Q: What does PBE0@PBE give for cristobalite silicon dioxide (100) in #92 (t_film = 7.6 Å)?
A: The calculated energy band gap is 8.28 eV.
Experimentally, bulk SiO2 (phase not stated) has a band gap of 9.0 eV (indirect).

Q: What does rev-vdW-DF2 give for a free-standing 2D crystal of GST124 in #160 (2-layer slab) (remark: doubtful)?
A: The work function Φ is 4.40 eV.

Q: What does PBEsol give for In₂O₇SiSn in #8?
A: The electron effective mass m* is 0.27 m_e.

Q: What does PBEsol give for hexagonal germania?
A: The E_form is -1.70 eV/atom.
Measurements on it find a formation enthalpy of -131.7 kcal/mol (quartz type).

Task: estimate the rigid-ion Morse (force field) result for zirconium titanate (001) in #13 (t_film = 5.1 Å).
Answer: E_surf 1.44 J m-2

Task: estimate the r2SCAN result for wurtzite mercuric telluride.
Answer: lattice parameter a 4.644 Å, unit-cell edge length c 7.629 Å, ρ_calc 7.649 g/cm3, average nearest-neighbor distance ⟨d_NN⟩ 2.848 Å and minimum atomic pair distance r_min 2.848 Å
In experiments on HgTe (F-43m), the density is 8.17 g/cm³.

Q: What does SevenNet-l3i5+D3(BJ) (machine-learned potential) give for the Hg_Al defect (6-fold site) in theta-aluminum oxide (on 1 of 12 sublattice sites)?
A: The substitution energy E_sub is 8.93 eV.

Q: What does r2SCAN give for a thin (001)-oriented layer of nickel monosilicide (with a thickness of about 11 Å)?
A: The work function Φ is 4.48 eV.

Q: What does PBE give for the V_Mg× defect in magnesium telluride in #181 (calculated in a cell of 24 atoms) (remark: doubtful)?
A: The net spin magnetic moment per cell is 0.003 Bohr magnetons.

Q: What does PBEsol give for LiSbSe2 in Cm (remark: doubtful: it includes the strain energy of another functional's geometry)?
A: The E_form is -0.62 eV/atom.

Task: estimate the HSE06+D3(BJ) result for 2H-silver gallium oxide.
Answer: calculated width of the largest electronic gap close to E_F 1.937 eV and calculated occupied-unoccupied gap 1.937 eV
Experiment gives AgGaO2 (α, R-3m) a band gap of 2.4 eV.

Q: What does optB88-vdW give for Al₄CuPt in #166?
A: The density of states within about 0.2 eV of the Fermi energy is 0.347 states/eV per atom.

Q: What does PBEsol give for iron(II) selenide (101̄0) in #194 (t_film = 12.9 Å)?
A: The net magnetic moment μ is 0.98 μ_B/atom.

Task: estimate the PBE+D3(BJ) result for a free-standing 2D crystal of vanadium disulfide in #164 (3-layer slab).
Answer: cleavage energy E_cl 0.63 J m-2

Q: What does rVV10 give for the Ge_Se× defect (site 7 of 7) in Bi₃GeSbSe₇ in #156 (36-atom supercell, elemental reference states)?
A: The defect formation energy is 1.96 eV.

Q: What does PBE give for the S_Cl defect in cesium chloride in #65 (25% S doping, -3% biaxial strain in the (110) plane)?
A: The net spin magnetic moment per cell is 1 Bohr magnetons and the maximum spin magnetic moment on a single atom is 0.754 Bohr magnetons.

Task: estimate the PBE result for cubic barium fluoride.
Answer: lattice parameter a 6.269 Å
Experimentally, BaF2 (Fm-3m) has a = 6.2 Å (fluorite type).

Task: estimate the RPBE result for Al₂CuRh (110) in #123 (t_film = 6.3 Å).
Answer: work function Φ 4.43 eV

Q: What does PBE give for Cu₂GaInO₄ in #164?
A: The calculated width of the largest electronic gap close to E_F is 0.335 eV and the calculated occupied-unoccupied gap is 0.335 eV.

Q: What does PBEsol give for AuBiTe₄ (100) in #10 (t_film = 17.6 Å)?
A: The density of states within about 0.2 eV of the Fermi energy is 0.369 states/eV per atom.

Task: estimate the PBEsol result for the Ge_Pd× defect in Al₂Ga₂GePd in #160 (calculated in a cell of 24 atoms).
Answer: average nearest-neighbor outward relaxation at the defect site 0.121 Å and maximum atomic displacement in the host lattice 0.167 Å

Q: What does PBEsol give for SeSn₅Te₄ (112̄0) in #166 (t_film = 6.6 Å) (remark: doubtful)?
A: The work function Φ is 4.35 eV.

Q: What does PBE give for Mo₃Te₈W in #44?
A: The calculated width of the largest electronic gap close to E_F is 0.875 eV and the calculated occupied-unoccupied gap is 0.875 eV.

Q: What does MACE-MPA-0 (machine-learned potential) give for HfTa2C3 in P-3m1?
A: The Hill shear modulus is 227.4 GPa, the VRH Young's modulus is 561.6 GPa, the elastic stiffness constant C11 is 640.6 GPa, the elastic stiffness constant C12 is 193.3 GPa, the elastic stiffness constant C13 is 217.8 GPa and the elastic stiffness constant C33 is 638.0 GPa.

Q: What does r2SCAN give for the Ni_Mn× defect in InMnNi₂ in #225 (32-atom supercell, elemental reference states) (remark: doubtful: it includes the strain energy of another functional's geometry)?
A: The defect formation energy is 0.96 eV.

Task: estimate the r2SCAN+D3(BJ) result for a free-standing 2D crystal of β-gallium(II) selenide (2-layer slab).
Answer: average nearest-neighbor distance ⟨d_NN⟩ 2.445 Å, height difference Δz between the highest and lowest atoms 12.81 Å and mean interlayer distance 8.062 Å

Task: estimate the PBEsol result for gamma-CuTi (001) (t_film = 17.8 Å) (remark: doubtful: it includes the strain energy of another functional's geometry).
Answer: E_surf 2.73 J m-2

Task: estimate the PBE0@PBE result for Ga3YN4 in P-43m.
Answer: calculated width of the largest electronic gap close to E_F 3.231 eV and calculated occupied-unoccupied gap 3.231 eV

Q: What does LDA give for Ge₂Si₃ in #160?
A: The calculated width of the largest electronic gap close to E_F is 0.534 eV and the calculated occupied-unoccupied gap is 0.534 eV.

Task: estimate the mBJ result for a neutral Li interstitial in hexagonal LiO in P63/mmc (32-atom cell).
Answer: calculated occupied-unoccupied gap 3.513 eV

Q: What does r2SCAN+SOC give for Bi₂Sn₃ (0001) in #164 (t_film = 21.0 Å) (remark: doubtful: it includes the strain energy of another functional's geometry)?
A: The E_surf is 0.12 J m-2.

Task: estimate the PET-OMAD-S (machine-learned potential) result for the (010) surface of W3MoSi8 in Cmmm (3.9 Å film).
Answer: E_surf 2.46 J m-2